First-principles data

tetragonal Ta2Mo (space group No. 139)
functional: HSE06 hybrid DFT
density of states within about 0.4 eV of the Fermi level: 0.804 states/eV per atom

triclinic CsLi2YBr6 (space group No. 1), neutral missing bromine atom (VBr) (site 6 of 6), supercell of 30 atoms
functional: DD-r²SCANH
computed widest gap near the Fermi level: 4.393 eV
computed gap between filled and empty levels: 2.681 eV
net spin moment of the cell: 1 μB
largest spin moment on one atom: 0.165 μB

monoclinic Sc3In3Ga2N8 (space group No. 12), neutral indium-on-scandium antisite defect (InSc) (site 2 of 2), supercell of 48 atoms
functional: DFT (PBEsol)
computed widest gap near the Fermi level: 1.422 eV
computed gap between filled and empty levels: 1.422 eV

tetragonal URh2Ge2 (space group No. 129), (100) surface, d_slab = 6.2 Å
functional: PBEsol+SOC
remark: not the ground state; doubtful: the cell's symmetry or starting geometry may have kept it from a lower structure
net moment: 0.43 μB per atom

triclinic GeSi12C3 (space group No. 1), neutral missing silicon atom (VSi) (site 9 of 12), supercell of 32 atoms
functional: DFT (PBEsol)
remark: doubtful: it relaxed to a cell whose proportions differ from the given one's by over 8%
density of states within about 0.4 eV of the Fermi level: 0.206 states/eV per atom

trigonal PdNi2InSb (space group No. 156), (11-20) surface, d_slab = 8.4 Å
functional: r²SCAN+rVV10
surface energy: 1.36 J/m²

tetragonal YbZn11 (space group No. 141), gallium-for-zinc substitution (GaZn) (site 1 of 3), on 1 of 22 sublattice sites
functional: PET-OMat-S (machine-learned potential)
substitution energy: 0.23 eV

Zr2VCo3 (space group P63/mmc)
functional: SevenNet-l3i5 (machine-learned potential)
shear modulus (Hill average): 42.37 GPa
Young's modulus (Hill average): 117.0 GPa
elastic constant C11: 234.5 GPa
elastic constant C12: 130.9 GPa
elastic constant C13: 115.0 GPa
elastic constant C33: 290.4 GPa

V2Sn2S3Se5, neutral missing sulfur atom (Va_S) (site 1 of 3) in a sheet, 36-atom supercell, referenced to the pure elements
functional: r2SCAN meta-GGA
defect formation energy: -0.52 eV

tetragonal NiAu8 (space group No. 139), (001) surface, d_slab = 8.0 Å
functional: DFT (PBEsol)
mean distance to the nearest neighbour: 2.739 Å
distance between the film's outermost nuclei: 5.999 Å
shortest distance between two atoms: 2.643 Å

tetragonal MgHf2Ni2 (space group No. 127)
functional: MACE-MPA-0 (machine-learned potential)
elastic constant C44: 57.15 GPa
Poisson's ratio (Hill average): 0.342
longitudinal speed of sound in a polycrystal: 4.228 km/s
transverse speed of sound in a polycrystal: 2.074 km/s
elastic Debye temperature: 269.3 K

Lu3NbO7 (space group Cmcm)
functional: SevenNet-0 (machine-learned potential)
elastic Debye temperature: 346.5 K